DFT results

Q: What does PET-OMat-S (machine-learned potential) give for CoNiGe2Si2 (No. 160)?
A: The formation energy from the elements is -0.3 eV per atom.

Q: What does rMS-RPBEl give for Hf2Mg2C (No. 166)?
A: The formation energy from the elements is -0.4 eV per atom.

Task: estimate the HSE06 result for Cr2NiZn (No. 123) (remark: doubtful: it includes the strain energy of another functional's geometry).
Answer: formation energy from the elements 0.1 eV per atom

Q: What does r²SCAN give for Li2SiTeO6 (R3)?
A: The formation energy from the elements is -2.0 eV per atom.

Q: What does r2SCAN-L give for Ti6CoAg (No. 139) (remark: doubtful: it includes the strain energy of another functional's geometry)?
A: The formation energy from the elements is 0.0 eV per atom.

Q: What does r²SCAN give for IrPtNi2Al4 (No. 166)?
A: The formation energy from the elements is -0.8 eV per atom.

Task: estimate the r²SCAN result for ordered ScHf3As0.5P1.5 (No. 38).
Answer: formation energy from the elements -1.0 eV per atom

Task: estimate the HSE06 result for CoNi2Al8 (No. 2).
Answer: formation energy from the elements -0.3 eV per atom

Q: What does r²SCAN give for Ru3Pt5 (No. 65)?
A: The formation energy from the elements is 0.1 eV per atom.

Task: estimate the MACE-MPA-0 (machine-learned potential) result for PdPtSe4 (No. 29).
Answer: formation energy from the elements -0.3 eV per atom

Task: estimate the TPSS result for Ag3Cu3Sn2 (No. 160) (remark: doubtful: it includes the strain energy of another functional's geometry).
Answer: formation energy from the elements 0.0 eV per atom

Task: estimate the optB88-vdW result for C6H12N2S4Sn (C2/c) (remark: doubtful: it includes the strain energy of another functional's geometry).
Answer: formation energy from the elements -0.2 eV per atom

Task: estimate the rMS-RPBEl result for Na2HgMnCl6 (R3).
Answer: formation energy from the elements -1.2 eV per atom

Task: estimate the PET-OMAD-S (machine-learned potential) result for ordered Cd0.8Zn0.2Se0.2Te0.8 (No. 119).
Answer: formation energy from the elements -0.4 eV per atom

Task: estimate the PET-OMAD-S (machine-learned potential) result for GaGeTe3 (P-31m) (remark: doubtful: it includes the strain energy of another functional's geometry).
Answer: formation energy from the elements -0.1 eV per atom

Task: estimate the r²SCAN result for Pt3Ni3GeSi5 (P4mm).
Answer: formation energy from the elements -0.4 eV per atom

Task: estimate the PBEsol result for Ag2CuSnS4 (No. 121).
Answer: formation energy from the elements -0.2 eV per atom

Task: estimate the PBEsol result for ordered CaSe0.25Te0.75 (No. 65).
Answer: formation energy from the elements -1.7 eV per atom

Q: What does HSE06 give for IrAsTe (No. 29)?
A: The formation energy from the elements is -0.7 eV per atom.

Task: estimate the r²SCAN result for TiCoSn (P-62m).
Answer: formation energy from the elements -0.3 eV per atom

Q: What does TM give for Au2As2SeS (Pc) (remark: doubtful: it includes the strain energy of another functional's geometry)?
A: The formation energy from the elements is 0.0 eV per atom.

Task: estimate the MACE-MPA-0 (machine-learned potential) result for UPt4Sn (No. 216).
Answer: formation energy from the elements -0.5 eV per atom

Task: estimate the LDA result for HfVW2N2 (No. 38) (remark: doubtful: it includes the strain energy of another functional's geometry).
Answer: formation energy from the elements -1.0 eV per atom

Task: estimate the PBEsol+D3(BJ) result for Rb2KCu3Bi2 (No. 166) (remark: doubtful: it includes the strain energy of another functional's geometry).
Answer: formation energy from the elements 0.0 eV per atom